Q: What does rev-vdW-DF2 give for an adsorbed rhodium cluster of 6 atoms on single-layer MoS2 (minimum-energy configuration found, non-reacted with the surface) (remark: the same calculation in r2SCAN+rVV10 missed its lab check)?
A: The energy gain per atom on clustering of isolated adatoms (positive if clustering is favorable) is 0.88 eV, the energy to remove one atom from the cluster as an isolated adatom is 1.58 eV, the formation energy per atom relative to the bulk metal is 1.96 eV, the cohesive energy per atom of the adsorbed cluster, including its bonding to the surface, vs. free atoms (positive = bound) is 4.15 eV and the energy to split into supported clusters of 4 and 2 atoms is 1.80 eV.

Task: estimate the LAK on r²SCAN geometries result for an O atom (bonded to 1 In, 1 Ga and 1 Zn; 2.96 Å from the defect) at an O vacancy (charge 0; the missing O was bonded to 3 Ga; nearest metals Ga at 1.4 Å, Ga at 1.7 Å, Ga at 1.9 Å, Zn at 3.5 Å and Zn at 3.5 Å) in a-InGaZnO (In:Ga:Zn = 1:3:2) (remark: such values missed their lab check; a learned potential made the glass).
Answer: ¹⁷O quadrupole coupling C_Q (eQV_zz/h) 4.25 MHz

Q: What does one-shot HSE06 on r²SCAN+rVV10 orbitals and geometries give for a free-standing (001) film of 6 cation layers cut from anatase (I41/amd) TiO2 (2×2 cell, with 1 × (O replaced by 2 F) on each face per 57 Å² cell) (remark: not checked against measurements; one-shot gaps come out too wide in this compound; the k-mesh can miss a band edge)?
A: The χ (bulk CBM, two-surface average) is 4.63 eV.

Task: estimate the scalar-relativistic Hartree-Fock result for an isolated system of one neutral lithium atom and one neutral selenium atom (state: lowest found, energy reference: free atoms) (remark: not checked against measurements).
Answer: interatomic potential energy U(r) at r = 0.35 Å 605.2 eV, interatomic potential energy U(r) at r = 0.4 Å 446.1 eV, interatomic potential energy U(r) at r = 0.45 Å 334.9 eV, interatomic potential energy U(r) at r = 0.5 Å 252.4 eV, interatomic potential energy U(r) at r = 0.6 Å 145.1 eV and interatomic potential energy U(r) at r = 0.7 Å 86.69 eV

Q: What does r²SCAN+rVV10 give for the reaction OH(surface) + HF(g) → F(surface) + H2O(g) on hydroxylated β-Ga2O3(010) surface (5.8 terminal OH nm⁻², 5.8 bridging OH nm⁻²) after substitution of F for 0.7 OH nm⁻² (A = 1.37 nm² per surface cell) (remark: not checked against measurements)?
A: The mean differential reaction energy over the range from zero to this coverage is -0.44 eV.

Task: estimate the r²SCAN+rVV10 result for the band of the rock of NH2 bonded to Si (the higher in wavenumber of 2 such; 4 modes per cell) at the reacting site after the step N-H* + MoF6 → N-MoF5* + HF on β-Si3N4(0001) with 6.0 NH2/nm² and 6.0 NH/nm² (A_cell = 1.5 nm²) (remark: such values missed their lab check in r2SCAN+rVV10; the product may have lower forms).
Answer: mean harmonic wavenumber weighted by IR intensity 885 cm-1 and harmonic frequency with H replaced by D 707 cm-1

Q: What does scalar-relativistic r²SCAN give for an isolated pair of neutral Be and Cs atoms (lowest electronic state found)?
A: The ΔE from the lowest to the next-lowest electronic configuration found at R = 2.6 Å is 0.49 eV, the ΔE from the lowest to the next-lowest electronic configuration found at R = 2.8 Å is 0.24 eV, the ΔE from the lowest to the next-lowest electronic configuration found at R = 3 Å is 0.03 eV and the ΔE from the lowest to the next-lowest electronic configuration found at R = 3.25 Å is 0.17 eV.

Q: What does ωB97M-V/SMD//B3LYP-D4 give for the fourth transition state in the aqueous cleavage of the Si-N bond of Si(NH2)F2-N(SiH3)2 (a cluster model of silicon nitride) by HF2⁻ (3 further explicit waters, etchant at 1 mol/L, associative path; at this point: H transfer)?
A: The Si(central)–N(leaving) Wiberg index is 0.59, the central Si atomic charge (IAO) is 1.87 e and the charge of the departing N atom in the intrinsic atomic orbital basis is -1.33 e.